Computed values

formula	space group	functional	net magnetization [μ_B/atom]
Pd2HfGa	Fm-3m	r2SCAN meta-GGA	0.0
HfNiBi	F-43m	r2SCAN meta-GGA	0.0
L12 ZrAl3	-	r2SCAN meta-GGA	0.0
Zr2Mo2C3	R-3m	r2SCAN meta-GGA	0.0